Within HSEsol, Bi₂₄SnGeO₄₀ (No. 195) is found to have a magnetization M of 0.0 μB per atom.
Within HSE, CNGS (CNGS) is found to have a computed direct band gap of 5.43 eV and a computed E_g (with SOC) of 5.33 eV.
Within r2SCAN+rVV10, a (001) slab of Cs₂Th₃Te₆ (No. 12) is found to have a workfunction of 0.8 eV.
A (001) slab of Fe₂CoGe (No. 59) was studied in r²SCAN, where its workfunction equals 4.8 eV.
A (112) slab of SrAg₈In₄ (No. 139) was studied in r²SCAN, where its workfunction equals 3.8 eV.
CuAlSiO₄ (No. 82) (spin-restricted) was studied in r²SCAN, where its D_calc equals 3.66 g/cc and its E_coh equals 5.82 eV atom⁻¹.
Within HSE, GaGeO₃ (No. 162) is found to have a computed band-gap energy of 3.9 eV.
Heusler Pd₂MnGe was studied in r²SCAN, where its heat of formation equals -0.4 eV atom⁻¹.